DFT results

We ran PBE+U on ErEu<sub>2</sub>Si<sub>4</sub> in Cmcm, #63 and found that its lattice parameter along the a axis is 4.202 Å, its unit-cell edge length b is 10.94 Å and its cell length c is 13.50 Å.
We ran PBE+D3(BJ) on VSnS4 in C2/m (+2.4% uniaxial strain along [001]) and found that its lattice parameter along the a axis is 12.38 Å, its unit-cell edge length b is 3.434 Å, its cell length c is 6.415 Å, its ρ<sub>calc</sub> is 4.202 g/cm3, its mean nearest-neighbour distance is 2.413 Å and its shortest V–neighbor distance in the first coordination shell is 2.374 Å.